Calculated properties

According to rev-vdW-DF2//r²SCAN+rVV10, the reaction Ru(tmm)(CO)3 → Ru(tmm)(CO)3* (between the inhibitors; Ru(tmm)(CO)3 = tricarbonyl(trimethylenemethane)ruthenium) at a full inhibitor layer of pivalic acid (bound by tBuCOOH → C5H9O2* + ½ H2; 3.8 per nm²), less one molecule per cell, on bare Ru(0001) slab (1.57 nm² surface unit cell) (remark: not checked against measurements; the inhibitors move aside, over an unknown barrier) has an energy change of reaction from isolated reactants to adsorbed products of -1.90 eV.

At the rev-vdW-DF2 level, cyclo[CH(CH2CH3)CH2CH2CH2CH2CH2]_ads → cyclo[C(CH2CH3)CH2CH2CH2CH2CH2]_ads + H_ads at the molybdenum (110) surface (remark: not checked against measurements) shows a ΔE of reaction with adsorbates at infinite separation of -0.09 eV.